Simulation summary

| Compound | System | Theory | Remark | Result |
|---|---|---|---|---|
| single Mo_Si defect 1.5 Å beneath the Si-terminated CoSi2(111) surface | - | rev-vdW-DF2 | - | height of Mo relative to the top atomic plane of the clean surface -1.32 Å; Mo offset from the lattice site 0.14 Å; shortest Mo–Co distance 2.31 Å; shortest Mo–Si distance 2.61 Å; Bader effective charge of Mo 0.65 e; largest atomic displacement in the host lattice 0.07 Å |
| single molybdenum atom substituted into the tungsten lattice 3.1 Å beneath the (100) face | - | rev-vdW-DF2 | - | height of Mo relative to the top atomic plane of the clean surface -3.07 Å; Mo offset from the lattice site 0.00 Å; shortest Mo–W distance 2.73 Å; Bader effective charge of Mo 0.15 e; largest atomic displacement in the host lattice 0.01 Å |
| Mo in place of one Ti atom 0.2 Å below the TiN(100) surface | - | rev-vdW-DF2 | run without spin, though it may be magnetic | height of Mo relative to the top atomic plane of the clean surface -0.23 Å; Mo offset from the lattice site 0.06 Å; shortest Mo–N distance 2.01 Å; Bader effective charge of Mo 1.37 e; largest atomic displacement in the host lattice 0.09 Å |
| single molybdenum atom substituted into the iridium lattice 1.8 Å beneath the (100) face | - | rev-vdW-DF2 | the real surface reconstructs, unlike this one | height of Mo relative to the top atomic plane of the clean surface -1.75 Å; Mo offset from the lattice site 0.07 Å; shortest Mo–Ir distance 2.61 Å; Bader effective charge of Mo 1.13 e; largest atomic displacement in the host lattice 0.02 Å |
| single molybdenum atom substituted into the copper lattice 2.1 Å beneath the (111) face | - | rev-vdW-DF2 | - | height of Mo relative to the top atomic plane of the clean surface -1.96 Å; Mo offset from the lattice site 0.09 Å; shortest Mo–Cu distance 2.56 Å; Bader effective charge of Mo 0.50 e; largest atomic displacement in the host lattice 0.12 Å |
| Mo in place of one Al atom in the top plane of the Al-terminated γ-TiAl(110) surface | indices of the four-atom cell | rev-vdW-DF2 | - | height of Mo relative to the top atomic plane of the clean surface -0.09 Å; Mo offset from the lattice site 0.09 Å; shortest Mo–Ti distance 2.60 Å; shortest Mo–Al distance 2.66 Å; Bader effective charge of Mo -1.20 e; largest atomic displacement in the host lattice 0.17 Å |
| Mo in place of one Si atom 1.9 Å below the Si-terminated NbSi2(10-12) surface | - | rev-vdW-DF2 | - | height of Mo relative to the top atomic plane of the clean surface -1.84 Å; Mo offset from the lattice site 0.21 Å; shortest Mo–Nb distance 2.52 Å; shortest Mo–Si distance 2.58 Å; Bader effective charge of Mo 0.00 e; largest atomic displacement in the host lattice 0.74 Å |
| single molybdenum atom substituted into the ruthenium lattice 2.1 Å beneath the (0001) face | - | rev-vdW-DF2 | - | height of Mo relative to the top atomic plane of the clean surface -2.01 Å; Mo offset from the lattice site 0.04 Å; shortest Mo–Ru distance 2.58 Å; Bader effective charge of Mo 0.82 e; largest atomic displacement in the host lattice 0.03 Å |